Task: estimate the BEEF-vdW on rev-vdW-DF2 geometries result for an ordered monolayer of the carboxylic acid C9H18O2 (R-COOH → RCOO* + H*, R = octyl, H* on a surface anion) on unpassivated (110) face of rutile-structured TiO₂ (remark: this kind of calculation missed its lab check; sensitive to the slab's thickness; at one density or more, not every molecule is bonded to the surface; at one density or more, protons moved, so the layer isn't quite the equation's product).
Answer: surface density that minimises the energy per adsorbed molecule (2.61, 3.49 and 5.23 compared) 2.61 molecules/nm²

Task: estimate the optB88-vdW on rev-vdW-DF2 geometries result for an ordered monolayer of the carboxylic acid C7H6O2 (R-COOH → RCOO* + ½ H2, R = phenyl) on clean Ta(110) (remark: this kind of calculation missed its lab check; at one density or more, a carboxylate has bent over, and binds through its carbon too).
Answer: surface density that minimises the energy per adsorbed molecule (3.72, 4.35 and 5.21 compared) 3.72 molecules/nm²